compound  case  method  remark  result
hydroxylated α-Al$_{2}$O$_{3}$(0001) surface with 15.3 bridging OH groups per nm²  band of the Hf-O stretch of O bonded to two Al and Hf (mixed with the skeletal bend at Al bonded to six O; Al-O stretch of O bonded to two Al and Hf; one mode per cell) at the reacting site before the step O-HfCl3* + H2O → O-HfCl2(OH)* + HCl (earlier: HfCl4 binds at O-H and loses Cl as HCl), cell covering 1.4 square nanometres  rev-vdW-DF2  not checked against measurements  infrared intensity (per cell, field normal to the surface) 120 km/mol
α-cristobalite SiO$_{2}$(101) with a surface OCH$_{3}$ density of 4.9 nm⁻²  band of the umbrella of CH3 bonded to O (mixed with the antisymmetric deformation of CH3 bonded to O; 8 modes per cell), cell covering 1.6 square nanometres  rev-vdW-DF2  not checked against measurements  infrared intensity (per cell, field normal to the surface) 1.1 km/mol
otherwise H-terminated Si(110)  band of the bend of SiH bonded to three Si (4 modes per cell) at the reacting site after the step SiH2Cl2(g) → SiH2Cl* + Cl* (at two bonded surface atoms (bare Si and bare Si)), cell covering 1.3 square nanometres  rev-vdW-DF2  not checked against measurements; the product may have lower forms  infrared intensity (per cell, field normal to the surface) 2.5 km/mol
H-passivated Ge(100)-2×1 surface made up of H–Ge–Ge–H dimers  band of the Hf-N stretch of N bonded to two C and Hf (mixed with the rock of CH3 bonded to N; the lower in wavenumber of 2 such; one mode per cell) at the reacting site after the step Ge-H* + Hf(NEtMe)4 → Ge-Hf(NEtMe)3* + HNEtMe, cell covering 1.3 square nanometres  PBEsol  not checked against measurements; the product may have lower forms; rough, from few k-points  infrared intensity (per cell, summed over both in-plane directions) 22 km/mol
β-Si3N4(0001) with 6.0 NH2 and 6.0 NH per nm²  band of the antisymmetric N-H stretch of weakly hydrogen-bonded NH2 bonded to Si (one mode per cell) at the reacting site after the step N-H* + SiMe2(NMe2)2 → N-SiMe(NMe2)2* + CH4, 1.5 nm² cell  PBEsol  not checked against measurements; the product may have lower forms; rough, from few k-points  infrared intensity (per cell, summed over both in-plane directions) 270 km/mol
hydroxylated ($\bar{1}$11) surface of monoclinic HfO$_{2}$ with 2.3 terminal OH/nm², 2.3 bridging OH/nm² and 2.3 H$_{2}$O/nm²  band of the bend of OH bonded to Hf (3 modes per cell), cell covering 1.3 square nanometres  rev-vdW-DF2  not checked against measurements  infrared intensity (per cell, field normal to the surface) 20 km/mol